First-principles data

Formula	Symmetry	Case	Functional	Remark	Result
rhombohedral ScKO2	R-3m	-	DFT-LDA	-	theoretical largest energy gap near the Fermi level 3.507 eV; theoretical HOMO-LUMO energy gap ΔEHL 3.507 eV
rhombohedral chromium tribromide	-	sheet, 1 monolayer	DFT-LDA	-	E_vac − E_CBM 5.1 eV
trigonal ZnCdSrAs2	P3m1	-	DFT (PBEsol)	doubtful: the gap is so narrow that the bands may be crossed or inverted	theoretical smallest valence-to-conduction band gap at the same k-point 0.142 eV
ScTaO4	Cmmm	-	DFT (PBE)	-	a-axis length 6.720 angstrom; b 6.940 angstrom; c-axis length 3.137 angstrom; density ρ 6.580 g cm⁻³; average nearest-neighbor distance 2.013 angstrom; shortest interatomic distance d_min 1.974 angstrom
tetragonal AgZrGe	I4/mmm	(001) facet, 14.3 Å thin film	DFT (PBEsol)	-	surface energy σ 1.7 J/m^2
orthorhombic WNbS4	Pmmn	-	PBE+D3(BJ)	-	formation enthalpy -1.1 eV per atom
monoclinic Pt4GeSi	C2/m	-	DFT (PBE)	-	shortest interatomic distance d_min 2.471 angstrom
trigonal Sn5SiC6	P31m	-	r2SCAN meta-GGA	-	volume 15 A^3/atom
trigonal Si2CGe	P3m1	-	DFT (PBE)	-	volume 16 A^3/atom
orthorhombic NbTa2Ge6	C222	-	DFT (PBEsol)	-	volume 16 A^3/atom
MnFe	-	(101) film, about 8 Å thick ({111} on the underlying cubic axes), with Pd for the outermost Mn	DFT (PBE)	doubtful: the cells may be in different spin or electronic states, so their differences needn't come from the stated change	vacuum work function 5.0 eV
orthorhombic zirconium ruthenium phosphide	Pnma	(001) facet, 10.9 Å thin film	r2SCAN+rVV10	-	vacuum work function 3.5 eV